Computed values

hydrogen interstitial impurity at the Σ3 (111)[1-10] symmetric tilt grain boundary of CsCl-type IrAl, one solute atom per 0.62 nm²
functional: r2SCAN
remark: not checked against measurements
segregation energy from an interstitial site in bulk IrAl (negative if bound) (most stable site): -1.62 eV

a-InGaZnO (In:Ga:Zn = 1:2:1), Ga atom (neighbours O at 1.86, 1.87, 1.87 and 1.88 Å; nearest metal Ga at 2.88 Å; 2.31 Å from the defect) at an O vacancy (charge +2; the missing O was bonded to 2 Ga and 1 Zn; nearest metals Zn at 2.2 Å, Ga at 2.3 Å, Ga at 2.3 Å, Ga at 3.0 Å and Ga at 3.2 Å)
functional: HSE06 ΔSCF on r2SCAN geometries
remark: not checked against measurements; a learned potential made the glass; without the cell's charged background, about 0.2 eV higher per unit of positive charge
core-level Ga 2p binding-energy shift (relative to its element's mean in the defect-free film): 0.61 eV

clean GaAs(110), reaction Te (adatom) + As (top layer) → Te (top layer) + As (adatom) (an adatom's exchange into the top layer), 1.35 nm² cell
functional: r2SCAN+rVV10
remark: not checked against measurements; a spin crossing wasn't calculated; its electronic state is in doubt
activation barrier: 0.96 eV
reverse barrier: 0.84 eV

an O vacancy with added N near the interface of amorphous Al2O3 on amorphous InGaZnO4, 2.5 Å into the amorphous InGaZnO4 from interface 2
functional: HSE06
remark: one site in one model; this method missed its lab check
isotropic N-14 hyperfine coupling of the atom with the most spin (charge state +2): 44.2 MHz

gaseous RhH(PF3)2⁺, doublet, cation of: hydridobis(trifluorophosphine)rhodium
functional: ωB97X-D3(BJ)
zero-point energy: 0.799 eV

single gas-phase pair of neutral Se and Pb atoms, lowest electronic state found, head-on collision, by centre-of-mass energy
functional: scalar-relativistic r2SCAN
remark: not checked against measurements; lacks spin-orbit coupling, which matters here
distance of closest approach (at 1 eV): 1.872 Å
distance of closest approach (at 3 eV): 1.811 Å
distance of closest approach (at 10 eV): 1.668 Å
distance of closest approach (at 30 eV): 1.464 Å
distance of closest approach (at 100 eV): 1.194 Å

a stack of MoSe2, WSe2 and WSe2 (bottom to top) in AbA CaC AcA stacking, sites lettered from the bottom, anions in capitals, strained to a common lattice
functional: LDA
remark: not checked against measurements; the LDA lacks long-range dispersion
interlayer binding energy (per interface): 13.12 meV/Å²

wurtzite indium nitride, Zr on the In site (ZrIn), with the pure elements as reservoirs
functional: HSE06
remark: an unsure finite-size correction; a hybrid suits this metal reservoir poorly; not checked against measurements
formation energy with Fermi level in mid gap: -4.97 eV
most stable charge with Fermi level in mid gap: 1 e
formation energy with Fermi level at valence band top (charge +1): -5.31 eV

GaN(0001) with NH2 and NH3 coadsorbed in a 3:1 ratio and occupying all top-layer Ga sites, band of the rock of NH2 bonded to Ga (mixed with the wag of NH2 bonded to Ga; the 3rd highest in wavenumber of 3 such; 2 modes per cell), 1.0 nm² cell
functional: PBEsol
remark: not checked against measurements; the slab has an unscreened polarization field; rough, from few k-points
infrared intensity (per cell, summed over both in-plane directions): 320 km/mol

clean W(110) surface, reaction MoF6 → MoF5* + F* at a full inhibitor layer of 3-hexyne (bound by hexyne → C6H9* + ½ H2; 3.4 per nm²), 1.48 nm² cell, gas at 10 Pa
functional: transition-state theory on optB88-vdW//r2SCAN+rVV10
remark: not checked against measurements; a product has no bond to the surface, and might desorb; each molecule is taken to wait as the bound ion; from a constrained structure, not a true saddle; its electronic state is in doubt; the adsorbed precursor is ionized, so this holds only at about one per cell; the product can fall back, so it assumes a further step that takes 1 s; with estimated vibrations
log10 of the net rate per site in s⁻¹, ignoring competing reactions (250 °C): -1.3
log10 of the net rate per site in s⁻¹, ignoring competing reactions (400 °C): -3.6
log10 of the net rate per site in s⁻¹, ignoring competing reactions (550 °C): -5.2

SiHN(CH3)2* → SiN(CH3)2* + H* on Si-terminated TiSi(210) (b < c < a)
functional: RPBE//rev-vdW-DF2
activation barrier from the adsorbed reactant: 0.61 eV

β-silicon nitride (space group #176), B on the Si site (BSi), charge -1, no free-carrier scattering, 1e20 defects/cm³, averaged over directions
functional: r2SCAN + T-matrix and Boltzmann transport
remark: this method missed its lab check on dopants that give free carriers; the defect's scattering is probably a little low; this method makes the pure crystal's conductivity far too high
lattice thermal conductivity at 300 K (with only the defect's force-constant change): 175 W/(m K)

decomposition of surface-bound C2H5 to C2H4* and H* on Ru/Si-terminated CsCl-type RuSi (110)
functional: rev-vdW-DF2
remark: not checked against measurements
reaction energy (each species adsorbed separately): -0.08 eV

diamond cubic silicon (space group #227), Nb on a lattice site (NbSi), charge -1, spin 1, about Td symmetry, nucleus: Nb with 4 Si at 2.50 Å, part of the defect and with the most spin
functional: HSE06
net spin on the atom (in its Voronoi cell): 1.459 electrons
net s spin on the atom (in its PAW sphere): 0.015 electrons
net p spin on the atom (in its PAW sphere): 0.005 electrons
net d spin on the atom (in its PAW sphere): 1.138 electrons

second intermediate in the aqueous cleavage of the Ge-O bond of GeCl3-OGeH3 (a cluster model of GeO2) by HF with H3O⁺, 3 further explicit waters, etchant at 1 mol/L, its parts already together, associative path; at this point: adduct
functional: ωB97M-V/SMD//B3LYP-D4
Ge-O Wiberg bond order (bond to the leaving group): 0.61
intrinsic atomic orbital charge on the central Ge: 1.31 e
intrinsic atomic orbital charge on the leaving O: -0.78 e
Ge-F Wiberg bond order (new bond): 0.45

GaAs(110) surface with every topmost Ga capped by one OH and every topmost As by one H, surface O atom (bonded to Ga, and to Hf of the adsorbate; level with the adsorbate-free surface's top heavy atom) beside the adsorbed product of the step O-H* + Hf(NMe2)4 → O-Hf(NMe2)3* + HNMe2, coverage 0.74 per nm²
functional: PBEsol ΔSCF on r2SCAN+rVV10 geometries
remark: its lab check passed, but had no case like this; the surface is metastable, as it has a lower form; the product may have lower forms
core-level O 1s binding energy (from the vacuum level of the adsorbate-free surface, calibrated to one measured line): 534.44 eV